DFT results

compound & case & theory & remark & overall permeation barrier along the optimal minimum-energy path (MEP) through the glass, referenced to the isolated gas species [eV] & bottleneck energy of the easiest diffusion path through the glass, relative to the most stable site [eV] \\
\hline
a-Si:H with 10 at.% H (H$_{12}$Si$_{108}$ model) & one H2 molecule, at the diffusion bottleneck of one model cell, within a ring of 8 silicon atoms, centred 1.19 Å from the nearest atom of the undistorted glass, with a closest contact of 1.62 Å between H and H & PBE0-D3(BJ) on r2SCAN+rVV10 geometries & not checked against measurements; a learned potential made the glass; for the intact gas, which may also react with the glass & 1.33 & 1.49 \\